{"formula": "Ca2 Na1 O1 Sb1", "sg": "P4/mmm", "xc": "mBEEF", "E_f [eV atom⁻¹]": -1.77}
{"formula": "CsRbCd2P2 (cesium rubidium cadmium phosphide)", "sg": "P4mm", "case": "under biaxial strain of +0.8% in the (001) plane", "xc": "DFT-LDA", "calculated minimum direct energy gap [eV]": 0.400}
{"formula": "SrAgSi (strontium silver silicide)", "sg": "P63/mmc", "xc": "DFT (PBEsol)", "compression modulus [GPa]": 57}
{"formula": "BaMgAg intermetallic", "sg": "P4/nmm", "xc": "r2SCAN meta-GGA", "lattice parameter a [Å]": 4.668, "c [Å]": 8.794, "D_calc [g/cm³]": 4.671, "mean nearest-neighbour (NN) spacing [Å]": 3.099, "average distance from Ag to its 4 nearest neighbors [Å]": 2.886}
{"formula": "Mg2Ga intermetallic", "sg": "P63/mmc", "xc": "HSE06 hybrid DFT", "calculated bandgap energy [eV]": 0.00}
{"formula": "Zn2SnTe4", "sg": "I-4", "xc": "DFT (PBEsol)", "calculated bandgap energy [eV]": 0.18}
{"formula": "Zn3Se2Te", "sg": "Imm2", "xc": "rSCAN", "remark": "doubtful: it includes the strain energy of another functional's geometry", "E_f [eV atom⁻¹]": -0.74}
{"formula": "C2 Ge1 Si7", "sg": "R3m", "xc": "r2SCAN meta-GGA", "density of states within about 0.2 eV of the Fermi energy [states/eV per atom]": 0.070}
{"formula": "A15 Ti3Ir", "sg": "Pm-3n", "xc": "r²SCAN+SOC", "density of states within about 0.4 eV of the Fermi energy [states/eV per atom]": 1.219}
{"formula": "Sc2ZrIn intermetallic", "sg": "P4/mmm", "case": "under biaxial strain of -2% in the (001) plane", "xc": "r²SCAN+D3(BJ)-ATM", "density of states within about 0.2 eV of the Fermi energy [states/eV per atom]": 0.862, "avg. Fermi velocity vF [10⁵ m/s]": 3.023, "⟨σ∥⟩ (tension positive) [GPa]": -1.259}
{"formula": "NbIrTiAl", "sg": "F-43m", "xc": "r2SCAN meta-GGA", "remark": "not the ground state", "magnetic moment [μB/atom]": 0.74}
{"formula": "Ca2CdSe3 (calcium cadmium selenide)", "sg": "Immm", "xc": "r²SCAN+D3(BJ)-ATM", "softest optical mode frequency at q = 0 (negative if unstable) [cm⁻¹]": -65.58}